the gas-phase dissociation ZnMe(OSiH3)⁺ → Zn(OSiH3) + CH3⁺ | ωB97M-V//ωB97X-D3(BJ) (remark: not checked against measurements) | dissociation energy at 0 K: 3.21 eV
bond cleavage in gaseous WF3Cl2⁻ yielding WF3Cl⁻ and a neutral Cl atom | ωB97M-V//ωB97X-D3(BJ) (remark: not checked against measurements) | dissociation energy at 0 K: 4.02 eV
gas-phase dissociation PH2(SiMe3)⁺ → PH(SiMe3)⁺ (rearranged) + H | ωB97M-V//ωB97X-D3(BJ) (remark: not checked against measurements) | dissociation energy at 0 K: 2.25 eV
the gas-phase dissociation CF3NF2⁺ → CF3 + NF2⁺, parent molecule: pentafluoromethylamine | ωB97M-V//ωB97X-D3(BJ) (remark: not checked against measurements) | dissociation energy at 0 K: 3.02 eV